Simulation summary

According to DFT (PBEsol), Sc2Co4SnGe (space group P4/mmm) has a formation energy of -0.5 eV/atom.
According to DFT (r2SCAN), SrCaZnGeS5 (space group Pca2_1) has a formation energy of -1.4 eV/atom.
According to r2SCAN+rVV10, Mn3HTe2Br (space group P2221) has a formation energy of -0.5 eV/atom.
According to optB86b-vdW, Zn2InAlS5 (space group P31m) has a formation energy of -0.8 eV/atom.
According to r2SCAN+rVV10, PdHg2Sn (space group Cmce) has a formation energy of -0.1 eV/atom.
According to DFT (r2SCAN), Co2GeS4 (space group Pmn2_1) has a formation energy of -0.4 eV/atom.
According to r2SCAN+U, NbVF6 (space group P2/c) has a formation energy of -3.1 eV/atom.
According to r2SCAN+rVV10, Ni3SnTe4 (space group P63/mmc) has a formation energy of -0.3 eV/atom.
According to DFT (r2SCAN), Sc2Ag3 (space group I4/mmm) has a formation energy of -0.3 eV/atom.
At the DFT (r2SCAN) level, Sr2CoTeSe5 (space group I-4m2) shows a formation energy of -1.0 eV/atom.
At the r2SCAN+rVV10 level, LaNbF7 (space group P2_1/c) shows a formation energy of -3.8 eV/atom.
According to r2SCAN+rVV10, V3Te2Se (space group P63/mmc) has a formation energy of -0.7 eV/atom.